Calculated properties

Crystal	System	Theory	Remark	¹⁷O isotropic hyperfine coupling constant [MHz]	Principal value of A(¹⁷O) with the smallest magnitude [MHz]	Principal ¹⁷O HFCC (middle in magnitude) [MHz]	¹⁷O hyperfine tensor eigenvalue of greatest magnitude [MHz]
InGaZnO4 (amorphous)	O atom (neighbours Ga at 1.86 Å (which has 4 O), Zn at 1.97 Å (4 O), In at 2.10 Å (4 O); 3.23 Å from the defect) at an O vacancy (charge +1; the missing O was bonded to 2 In and 1 Ga; nearest metals In at 2.1 Å, In at 2.2 Å, Ga at 3.0 Å, In at 3.2 Å and Ga at 3.5 Å)	LAK on r2SCAN geometries	not checked against measurements; a learned potential made the glass; it may ionize in a larger cell; this form is never the stable one in HSE06	-42.1	-32.5	-32.9	-60.9